First-principles data

* glaserite-type K3YV2O8, (0001)-oriented surface: DFT-r2SCAN E_vac − E_VBM 6.41 eV
* HgMnTeO6 (P312), (0001) surface: r2SCAN+U E_vac − E_VBM 7.05 eV
* ZrP2S7 (Fddd), (111)-oriented surface: r2SCAN+rVV10 E_vac − E_VBM 6.21 eV
* Mg2V2O7 (C2/c), (011)-oriented surface: DFT-r2SCAN E_vac − E_VBM 8.14 eV
* GeSi2As3 (C2/m), (20-1)-oriented surface: r2SCAN+D4 E_vac − E_VBM 5.31 eV
* mazorite (Ba3(PO4)2), (0001)-oriented surface: DFT-r2SCAN E_vac − E_VBM 4.50 eV
* Sr2IrTaO6 (C2/m), (11-1)-oriented surface: DFT-r2SCAN E_vac − E_VBM 2.76 eV
* TlHgSe (P21/c), (100)-oriented surface: DFT-r2SCAN E_vac − E_VBM 4.25 eV